Calculations on InMe3 adsorbed on hydroxylated bixbyite In2O3(111), with 3.4 bridging OH per nm² (coverage 0.56 per nm², intact) with ωB97M-V//r2SCAN+rVV10 (remark: not checked against measurements; at best metastable, as a reacted form is lower in r2SCAN+rVV10) yield an adsorption energy (negative if bound) of -1.57 eV. With HSE06-D3//r2SCAN+rVV10, we obtain for hexafluorobutadiene adsorbed on a free monolayer of MoS2, with one top S in 16 missing (coverage 0.72 per nm², intact) (remark: not checked against measurements) an adsorption energy (negative if bound) of -0.51 eV.